Simulation summary

Crystal; Space group; System; Method; Remark; Result; experiment
GaTiTaO6; P42nm; at 7.5 GPa; DFT-PBE; -; "unit-cell edge length a 4.619 angstrom; unit-cell parameter c 9.002 angstrom; density 6.821 g/cm³; mean distance to the closest neighbouring atom 1.964 angstrom"; -
rhombohedral CaFe2HfO6; R32; at p = 1.5 GPa; DFT-PBEsol; -; cell volume per atom 10.1 Å³ per atom; -
wurtzite GaN; -; (0001) biaxial strain, ε = +0.75%; r²SCAN+D3(BJ)-ATM; -; "mh* (harmonic average over directions) 0.434 m_e; strain energy 1.780 meV/atom; half-trace of the in-plane stress tensor (compression negative) 3.318 GPa"; unstrained GaN (wurtzite, P63mc): hole mass 0.8 m_e
rhombohedral ZrTi3N4; R-3m; (0001) biaxial strain, ε = +3%; DFT-PBE; -; cell volume per atom 10.6 Å³ per atom; -
tetragonal In3PSb2; I-4m2; (001) biaxial strain, ε = +1%; PBE+D3(BJ); -; lowest optical phonon frequency at Γ (imaginary shown as negative) 34.32 cm⁻¹; -
rhombohedral AuSbS2; R-3m; -; PET-OMAD-S (machine-learned potential); without LO-TO splitting; highest optical phonon frequency at Γ 254 cm⁻¹; -
trigonal MgBeO2; P3m1; -; DFT-PBEsol; -; cell volume per atom 9.4 Å³ per atom; -
wurtzite InP; -; -; PET-OMAD-S (machine-learned potential); -; "elastic stiffness coefficient c44 26.20 GPa; isotropic Poisson ratio (VRH) 0.297; hardness (Vickers, empirical estimate) 4.516 GPa; speed of sound (longitudinal, polycrystalline) 4.662 km s⁻¹; vt (polycrystal) 2.506 km s⁻¹; elastic-constant Debye temperature TD 283.3 K"; "InP (F-43m): Poisson's ratio 0.36, microindentation hardness 540 kgf/mm², longitudinal speed of sound 4.99 km/s, Debye temperature 425 K (quoted as acoustic-phonon Debye temperature, approximate); InP (zincblende, F-43m): transverse speed of sound 3.103 km/s (300 K, one of two shear modes)"